Computed values

Ba2AgP (R3m) | PET-MAD-S 1.6+D3(BJ) (machine-learned potential) (remark: without LO-TO splitting) | maximum zone-center phonon frequency (no LO-TO splitting) 204 1/cm
Au3In (Pmmn), +1.5% biaxial strain in the (001) plane, other dimensions held | r2SCAN (remark: without LO-TO splitting) | maximum zone-center phonon frequency (no LO-TO splitting) 139 1/cm